At the r²SCAN level, Cs2PtAs2 (space group Cmcm) shows a density ρ of 5.57 g/cm^3, an E_compound − E_competing phases of 5 meV/atom and a cohesive energy (E_coh) of 3.21 eV per atom.

According to r²SCAN+U, trigonal CrThOsO6 (chromium thorium osmium oxide) (space group P312) has a density ρ of 8.25 g/cm^3 and an E_compound − E_competing phases of 47 meV/atom.

According to r²SCAN, tetragonal Ti-Al compound Ti2Al3 (space group P4/m) has a density ρ of 3.69 g/cm^3, an E_compound − E_competing phases of 1 meV/atom, a cohesive energy (E_coh) of 4.49 eV per atom and an electronic density of states at the Fermi level N(E_F) of 0.59 per eV per atom.

According to PBE, rhombohedral Cs2LiScCl6 (cesium lithium scandium chloride) (space group R-3m) has a density ρ of 3.03 g/cm^3, an E_compound − E_competing phases of -2 meV/atom and a cohesive energy (E_coh) of 3.69 eV per atom.

At the r²SCAN+U level, hexagonal FeVMoO7 (iron vanadium molybdenum oxide) (space group P63) shows a density ρ of 3.00 g/cm^3 and an E_compound − E_competing phases of 14 meV/atom.

At the r²SCAN level, Cr2GaN (space group P63/mmc) shows a density ρ of 6.70 g/cm^3, an E_compound − E_competing phases of 32 meV/atom, a cohesive energy (E_coh) of 4.11 eV per atom and an electronic density of states at the Fermi level N(E_F) of 0.48 per eV per atom. When it is measured, the density is 6.82 g/cm³ (hexagonal, calculated from lattice parameters).

According to rev-vdW-DF2, rhombohedral Sr2N (strontium nitride) (space group R-3m) has a density ρ of 3.63 g/cm^3, an E_compound − E_competing phases of -88 meV/atom and an electronic density of states at the Fermi level N(E_F) of 0.34 per eV per atom. In the lab, it shows a density of 3.547 g/cm³ (X-ray).

According to LAK, tetragonal Li3AlP2 (lithium aluminum phosphide) (space group P-4m2) has a density ρ of 1.89 g/cm^3. Measurements on Li3AlP2 (orthorhombic) find a density of 1.866 g/cm³ (X-ray density).

According to r²SCAN, monoclinic PbBiVO5 (lead bismuth vanadium oxide) (space group C2/m) has a density ρ of 7.46 g/cm^3, an E_compound − E_competing phases of 9 meV/atom and a cohesive energy (E_coh) of 4.93 eV per atom.

According to r²SCAN, hexagonal Li-Zr-Sn compound LiZr5Sn3 (space group P63/mcm) has a density ρ of 7.02 g/cm^3, an E_compound − E_competing phases of 56 meV/atom, a cohesive energy (E_coh) of 4.94 eV per atom and an electronic density of states at the Fermi level N(E_F) of 0.44 per eV per atom.

At the r²SCAN+rVV10 level, CsMgCl3 (space group P63/mmc) shows a density ρ of 3.19 g/cm^3, an E_compound − E_competing phases of -26 meV/atom and a cohesive energy (E_coh) of 3.66 eV per atom. Experiment gives it a density of 3.09 g/cm³ (hexagonal, CsNiCl3 type, single crystal, X-ray density).

According to r²SCAN, tetragonal CaBeO2 (calcium beryllium oxide) (space group I-42d) has a density ρ of 3.33 g/cm^3, an E_compound − E_competing phases of 186 meV/atom and a cohesive energy (E_coh) of 5.80 eV per atom.

According to r²SCAN, cubic Li-Ca-Bi compound LiCaBi (space group F-43m) has a density ρ of 4.51 g/cm^3, an E_compound − E_competing phases of 104 meV/atom and a cohesive energy (E_coh) of 2.84 eV per atom.

At the r²SCAN+rVV10 level, 3R-Ta2CS2 shows a density ρ of 9.12 g/cm^3, a cohesive energy (E_coh) of 7.19 eV per atom and an electronic density of states at the Fermi level N(E_F) of 0.27 per eV per atom.

At the PBE level, YFeO4 (space group I41/amd) shows a density ρ of 4.29 g/cm^3, an E_compound − E_competing phases of 3 meV/atom and a cohesive energy (E_coh) of 5.72 eV per atom.

According to r²SCAN, tetragonal Np-Ir-Sn compound NpIr2Sn2 (space group P4/nmm) has a density ρ of 13.37 g/cm^3, an E_compound − E_competing phases of 103 meV/atom, a cohesive energy (E_coh) of 5.48 eV per atom and an electronic density of states at the Fermi level N(E_F) of 0.53 per eV per atom.